DFT results

Within r²SCAN, LuYTa$_2$O$_8$ (lutetium yttrium tantalum oxide) (P2, No. 3) is found to have an average nearest-neighbor distance at the 8-coordinate Lu site of 2.344 Å.